First-principles data

crystal; space group; case; functional; a_iso(¹¹B) [MHz]; A_dip(¹¹B) (A∥ = A_iso + 2A_dip) [MHz]; ¹¹B nuclear quadrupole coupling eQV_zz/h [MHz]; Voronoi spin population of the atom [electrons]
BN; F-43m; vacancy of B next to a vacancy of N, charge +2, spin 1, about C3v symmetry, nucleus: B with 4 N at 1.56 to 1.57 Å, 2.9 Å from the atom with the most spin, mean of 3 alike; DD-PBE0 on HSE06 geometries; -1.00; 0.38; 0.09; -0.002